Computed values

[r2SCAN+rVV10] α-cristobalite SiO2(101) surface with 4.9 single silanol groups per nm², band of the bend of OH bonded to Si (one mode per cell) at the reacting site after the step O-H* + HfCp(NMe2)3 → O-Hf(NMe2)3* + CpH, simulation cell of 1.6 nm² (remark: not checked against measurements; the product may have lower forms): infrared intensity (per cell, field normal to the surface) = 25 km/mol